Within Boltzmann equation in r2SCAN, Mg2MnC3N6 in #164 (temperature: 300) is found to have a mean width of the phonons, as a share of their frequency, at 300 K by the Boltzmann equation in r2SCAN of 1.60 % and a share of the lattice thermal conductivity that is tunnelling between modes at 300 K by the Boltzmann equation in r2SCAN of 5.00 %.
Within Boltzmann equation in r2SCAN, Ta2V4O9 in P-3c1 (temperature: 300) is found to have a mean width of the phonons, as a share of their frequency, at 300 K by the Boltzmann equation in r2SCAN of 1.63 % and a share of the lattice thermal conductivity that is tunnelling between modes at 300 K by the Boltzmann equation in r2SCAN of 3.87 %.
In11YN12 in #156 was studied in Boltzmann equation in r2SCAN+rVV10, where its mean width of the phonons, as a share of their frequency, at 300 K by the Boltzmann equation in r2SCAN equals 0.32 %.
Within Boltzmann equation in r2SCAN, ordered PbSe0.5S0.5 in #166 (temperature: 300) is found to have a mean width of the phonons, as a share of their frequency, at 300 K by the Boltzmann equation in r2SCAN of 11.29 %.
Within Boltzmann equation in r2SCAN, ZnTl2SiTe4 in #121 (temperature: 300) is found to have a mean width of the phonons, as a share of their frequency, at 300 K by the Boltzmann equation in r2SCAN of 20.84 %.
Within Boltzmann equation in r2SCAN+rVV10, W3BS8 in Pmc21 (temperature: 300) is found to have a mean width of the phonons, as a share of their frequency, at 300 K by the Boltzmann equation in r2SCAN of 1.00 % and a share of the lattice thermal conductivity that is tunnelling between modes at 300 K by the Boltzmann equation in r2SCAN of 9.00 %.
Within Boltzmann equation in r2SCAN+rVV10, Cs2Sb3 in #69 (temperature: 300) is found to have a mean width of the phonons, as a share of their frequency, at 300 K by the Boltzmann equation in r2SCAN of 9.00 %.
Within Boltzmann equation in r2SCAN, Si2C3H6 in Fd-3m (temperature: 300) is found to have a mean width of the phonons, as a share of their frequency, at 300 K by the Boltzmann equation in r2SCAN of 30.29 %.
Within Boltzmann equation in r2SCAN+rVV10, NdLiO2 in #14 (temperature: 300) is found to have a mean width of the phonons, as a share of their frequency, at 300 K by the Boltzmann equation in r2SCAN of 9.10 %.
Within Boltzmann equation in r2SCAN, CuLuPbSe3 in #62 (temperature: 300) is found to have a mean width of the phonons, as a share of their frequency, at 300 K by the Boltzmann equation in r2SCAN of 8.97 %.
Within Boltzmann equation in r2SCAN, zinc germanium arsenide in #112 is found to have a mean width of the phonons, as a share of their frequency, at 300 K by the Boltzmann equation in r2SCAN of 0.71 %.
Within Boltzmann equation in r2SCAN, vacancy-ordered double perovskite Cs2SnCl6 in Fm-3m (temperature: 300) is found to have a mean width of the phonons, as a share of their frequency, at 300 K by the Boltzmann equation in r2SCAN of 8.40 %.
AlInAuAgTe4 in #82 (temperature: 300) was studied in Boltzmann equation in r2SCAN+rVV10, where its mean width of the phonons, as a share of their frequency, at 300 K by the Boltzmann equation in r2SCAN equals 10.00 %.
beta-potassium silanide (temperature: 300) was studied in Boltzmann equation in r2SCAN, where its mean width of the phonons, as a share of their frequency, at 300 K by the Boltzmann equation in r2SCAN equals 8.30 %.
gold(I) sulfide in #224 (temperature: 300) was studied in Boltzmann equation in r2SCAN+rVV10, where its mean width of the phonons, as a share of their frequency, at 300 K by the Boltzmann equation in r2SCAN equals 13.45 %.
Within Boltzmann equation in r2SCAN+rVV10, In2TlRbTeSe3 in #5 (temperature: 300) is found to have a mean width of the phonons, as a share of their frequency, at 300 K by the Boltzmann equation in r2SCAN of 10.60 %.